At the r2SCAN+rVV10 level, the reaction O-H* + HfCp(NMe2)3 → O-Hf(C5H5)(NMe2)2* + HNMe2 (HfCp(NMe2)3 = (cyclopentadienyl)tris(dimethylamido)hafnium) at a full inhibitor layer of butyl(dimethylamino)dimethylsilane (bound by SiMe2(nBu)(NMe2) + H* → SiC6H15* + C2H7N; 2.1 per nm²), less one molecule per cell, on amorphous SiO2 with 4.1 OH/nm² (slab cell with a surface area of 1.45 nm²) (remark: an unconfirmed saddle; one patch of a glass that a learned potential made; the slab has a lower form) shows a Bader charge on the reacting O atom in the transition state of -1.54 e, a Bader charge on the reacting H atom in the transition state of 0.58 e, a Bader charge on the reacting Hf atom in the transition state of 2.35 e and a Bader charge on the reacting N atom in the transition state of -1.23 e.

At the r2SCAN+rVV10 level, the reaction O-[C5H13O2Si]* + MoO2Cl2 → O-MoO2Cl* + [C5H13O2Si]Cl* at a full inhibitor layer of trimethoxy(propyl)silane (bound by Si(nPr)(OMe)3 + H* → SiC5H13O2* + CH4O; 2.3 per nm²), less one molecule per cell, on hydroxylated m-ZrO2(-111) with 4.5 bridging OH/nm² (slab cell with a surface area of 1.33 nm²) shows a Bader charge on the reacting O atom in the transition state of -1.14 e, a Bader charge on the reacting Si atom in the transition state of 3.06 e, a Bader charge on the reacting Mo atom in the transition state of 2.61 e and a Bader charge on the reacting Cl atom in the transition state of -0.70 e.

At the r2SCAN+rVV10 level, the reaction O-H* + AsH3 → O-AsH2* + H2 on amorphous HfO2 with 6.7 OH per nm² (1.19 nm² cell) (remark: one patch of a glass that a learned potential made) shows a Bader charge on the reacting O atom in the transition state of -1.24 e and a Bader charge on the reacting As atom in the transition state of 1.05 e.

According to r2SCAN+rVV10, the reaction [C2H3O2]* + Mo(PhEt)2 → [C2H3O2]Mo(PhEt)* + PhEt (Mo(PhEt)2 = bis(ethylbenzene)molybdenum) at a full inhibitor layer of acetic acid (bound by AcOH + OH* → C2H3O2* + H2O; 5.4 per nm²) on amorphous Al2O3 with 7.2 OH/nm² (slab cell with a surface area of 1.11 nm²) (remark: an unconfirmed saddle; one patch of a glass that a learned potential made; the reference layer relaxed to a lower form; the slab has a lower form) has a Bader charge on the reacting O atom in the transition state of -1.26 e and a Bader charge on the reacting Mo atom in the transition state of 1.16 e.

According to r2SCAN+rVV10, the reaction RuO4 → RuO3* + O* at a full inhibitor layer of trimethoxy(propyl)silane (bound by Si(nPr)(OMe)3 → SiC6H15O3* + ½ H2; 1.9 per nm²), less one molecule per cell, on clean Ru(0001) (slab cell with a surface area of 1.57 nm²) (remark: an unconfirmed saddle) has a Bader charge on the reacting O atom in the transition state of -0.98 e.

According to r2SCAN+rVV10, the etch step *TiF2 + HCl(g) → *TiF2-Cl + H (on 1 F) (HCl splitting its H-Cl bond) on fluorinated anatase TiO2(101), with 5.2 terminal F and 5.2 bridging F per nm² (1.16 nm² slab model) (remark: charges from the smooth valence density) has a Bader charge on the reacting O in the TS of -1.16 e, a Bader charge on the reacting Ti in the TS of 2.37 e, a Bader charge on the reacting Cl in the TS of -0.48 e and a Bader charge on the reacting H in the TS of 0.54 e.

According to r2SCAN+rVV10, the reaction O-H* + Hf(NMe2)4 → O-Hf(NMe2)3* + HNMe2 (Hf(NMe2)4 = tetrakis(dimethylamido)hafnium) on amorphous InGaZnO4 with 6.9 OH/nm² (slab cell with a surface area of 1.16 nm²) (remark: one patch of a glass that a learned potential made; the slab has a lower form) has a Bader charge on the reacting O atom in the transition state of -1.31 e, a Bader charge on the reacting H atom in the transition state of 0.57 e, a Bader charge on the reacting Hf atom in the transition state of 2.55 e and a Bader charge on the reacting N atom in the transition state of -1.23 e.

At the r2SCAN+rVV10 level, the reaction Ru(tmm)(CO)3 → Ru(tmm)(CO)2* + CO (Ru(tmm)(CO)3 = tricarbonyl(trimethylenemethane)ruthenium) at a full inhibitor layer of (dimethylamino)trimethylsilane (bound by SiMe3(NMe2) + H* → SiC3H9* + C2H7N; 2.0 per nm²) on β-Si3N4(0001) with 6.0 OH/nm² and 6.0 NH/nm² (slab cell with a surface area of 1.50 nm²) (remark: an unconfirmed saddle; the slab has a lower form) shows a Bader charge on the reacting O atom in the transition state of -1.46 e, a Bader charge on the reacting Ru atom in the transition state of 0.86 e and a Bader charge on the reacting C atom in the transition state of 1.19 e.